First-principles data

DFT (r2SCAN) predicts that In₅AlN₃Sb₃ (space group Pm, No. 6) has a density of states within about 0.4 eV of the Fermi energy of 0.190 states/eV per atom.

DFT (r2SCAN) predicts that ordered Co₂Si₀.₂₅Ge₀.₇₅ (space group P6̄m2, No. 187) (at 5 GPa) has a density of states within about 0.4 eV of the Fermi energy of 0.958 states/eV per atom.